First-principles data

| Formula | Space group | Case | Theory | Remark | Result |
|---|---|---|---|---|---|
| Ca3Mg9Al8Si12O48 | C2 | (110) surface | DFT-r2SCAN | may be polar | specific surface energy 1.94 J/m² |
| ZrTe4 | P4/mcc | - | DFT-r2SCAN | - | lowest antisite pair formation energy 3.76 eV |
| orthorhombic Ge<sub>4</sub>TeSe<sub>3</sub> | Pmn2<sub>1</sub>, #31 | silicon incorporated on the selenium sublattice | r2SCAN+rVV10, against HSE06's band edges | - | acceptor ionization energy ΔE<sub>A</sub> from the valence band edge 0.18 eV; deepest defect energy level (above the VBM or below the CBM, whichever is closer) 0.18 eV |
| rhombohedral ScCl<sub>3</sub> | R-3, #148 | - | rev-vdW-DF2 | - | net magnetic moment μ 0.00 μ_B/atom |
| orthorhombic ZrCuSn | Pnma, #62 | - | r2SCAN+rVV10 | - | bulk modulus B 126 GPa |
| tetragonal Sr<sub>16</sub>MnCr<sub>7</sub>Sb<sub>8</sub>O<sub>48</sub> | I4/m, #87 | - | DFT-HSE06 | - | volume per atom 12.2 Å³/atom |
| trigonal Cd<sub>3</sub>Te<sub>2</sub>S | P3m1, #156 | - | an optimally tuned hybrid (PBE-based) | - | optimally tuned α<sub>SR</sub> 35.2 %; mean-square spread of the Wannier orbital chosen for optimal tuning 3.51 Å² |
| hexagonal PtAg<sub>5</sub> | P-62m, #189 | - | DFT-r2SCAN | - | mass per unit volume 12.04 g/cm^3; formation energy ΔE<sub>cp</sub> relative to the most competing phases 21 meV atom⁻¹; cohesive energy (E<sub>coh</sub>) 3.34 eV atom⁻¹; N(E<sub>F</sub>) 0.27 per eV per atom |
| rhombohedral Sb (0001) surface | - | - | RPBE | - | adsorption energy of atomic hydrogen at the GGA-RPBE level 0.90 eV; RPBE-calculated adsorption energy E<sub>ads</sub> for OH 0.86 eV; E<sub>ads</sub>(H) − E<sub>ads</sub>(OH) (RPBE) 0.04 eV |
| monoclinic Sr<sub>2</sub>TmBiO<sub>6</sub> | P2<sub>1</sub>/c, #14 | - | DFT-HSE06 | 4f levels left out | calculated VBM–CBM gap 3.79 eV |
| GeAsSe | Pnna | neutral Ge vacancy, Ge-rich | r2SCAN+rVV10 | - | defect formation energy 1.57 eV |
| monoclinic Hf<sub>5</sub>Zr<sub>2</sub>N<sub>2</sub> | C2/m, #12 | interstitial chlorine atom | DFT-r2SCAN | - | binding energy of a single interstitial Cl atom 0.99 eV; partial atomic volume of a single added Cl atom 14.5 Å^3; Δμ<sub>tot</sub> of the cell upon incorporation of a single Cl atom 0.00 Bohr magnetons |
| cubic AuZnAl | F-43m, #216 | - | DFT-r2SCAN | - | modulus of rigidity (G) 19 GPa; Young's modulus 53 GPa |
| monoclinic Mg<sub>2</sub>CdZn<sub>2</sub>Se<sub>5</sub> | C2, #5 | neutral selenium-site vacancy | r2SCAN+rVV10 | - | change in net spin moment caused by a single vacancy 0.00 Bohr magnetons |
| Mg2In2Te5 | P-3m1 | - | DFT-HSE06 | - | calculated VBM–CBM gap 1.08 eV |
| monoclinic Nd<sub>2</sub>AlGe<sub>6</sub> | C2/m, #12 | - | DFT-r2SCAN | - | modulus of rigidity (G) 46 GPa; Young's modulus 115 GPa |